DFT results

When bis(cyclopentadienyl)cobalt adsorbed on a full inhibitor layer of bis(dimethylamino)dimethylsilane (bound by SiMe2(NMe2)2 + H* → SiC4H12N* + C2H7N; 2.1 per nm²) on amorphous SiO2 with 4.1 OH per nm² (1.45 nm² cell) is calculated with r2SCAN+rVV10 (remark: one patch of a glass that a learned potential made; the slab has a lower form), the shortest H–O distance between the molecule and the surface (H in the molecule, O in the surface) is 2.48 Å, the z-position of the precursor Co relative to the top heavy atom of the undisturbed layer is 1.0 Å and the total Bader charge of the adsorbed molecule is 0.01 e. When H2 adsorbed on a full inhibitor layer of acetic acid (bound by AcOH + OH* → C2H3O2* + H2O; 5.4 per nm²) on a-Al2O3 (7.2 OH/nm²) (simulation cell cross-section 1.11 nm²) is calculated with r2SCAN+rVV10 (remark: one patch of a glass that a learned potential made; the reference surface relaxed to a lower form; the slab has a lower form), the shortest H–O distance between the molecule and the surface (H in the molecule, O in the surface) is 2.73 Å and the total Bader charge of the adsorbed molecule is 0.00 e. When tricarbonyl(trimethylenemethane)ruthenium adsorbed on a full inhibitor layer of aniline (bound by aniline + OH* → C6H6N* + H2O; 3.8 per nm²), less one molecule per cell, on disordered RuO2/Ru(0001) with 3.8 OH nm⁻², a stand-in for ruthenium's native oxide (simulation cell cross-section 1.57 nm²) is calculated with r2SCAN+rVV10 (remark: one patch of a glass that a learned potential made), the shortest H–O distance between the molecule and the surface (H in the molecule, O in the surface) is 2.30 Å, the z-position of the precursor Ru relative to the top heavy atom of the undisturbed layer is -0.7 Å and the total Bader charge of the adsorbed molecule is -0.02 e. We ran r2SCAN+rVV10 on tricarbonyl(trimethylenemethane)ruthenium adsorbed on a full inhibitor layer of ethanol (bound by EtOH + OH* → C2H5O* + H2O; 4.1 per nm²), less one molecule per cell, on amorphous TiO2 with 4.1 OH per nm² (1.46 nm² cell) (remark: one patch of a glass that a learned potential made) and found that its shortest H–O distance between the molecule and the surface (H in the molecule, O in the surface) is 2.39 Å, its z-position of the precursor Ru relative to the top heavy atom of the undisturbed layer is 0.6 Å and its total Bader charge of the adsorbed molecule is 0.00 e. When H2 adsorbed on a full inhibitor layer of butanethiol (bound by BuSH + OH* → C4H9S* + H2O; 3.1 per nm²) on a-Ta2O5 (4.7 OH/nm²) (simulation cell cross-section 1.27 nm²) is calculated with r2SCAN+rVV10 (remark: one patch of a glass that a learned potential made; the slab has a lower form), the shortest H–O distance between the molecule and the surface (H in the molecule, O in the surface) is 2.48 Å and the total Bader charge of the adsorbed molecule is 0.00 e. When acetic acid adsorbed on TiN(111) with θ(O) = 1 at the next N sites and θ(H) = 1/3 on top of the O (simulation cell cross-section 0.93 nm²) is calculated with r2SCAN+rVV10, the shortest H–O distance between the molecule and the surface (H in the molecule, O in the surface) is 1.59 Å, the shortest O–H distance between the molecule and the surface (O in the molecule, H in the surface) is 1.67 Å, the largest O-H bond stretch on adsorption is 4 % and the total Bader charge of the adsorbed molecule is -0.01 e. We ran r2SCAN+rVV10 on aniline adsorbed on β-Si3N4(0001) with mixed OH/NH termination (6.0 and 6.0 groups per nm², respectively) (simulation cell cross-section 1.50 nm²) (remark: the slab has a lower form) and found that its shortest H–O distance between the molecule and the surface (H in the molecule, O in the surface) is 2.05 Å and its total Bader charge of the adsorbed molecule is 0.04 e.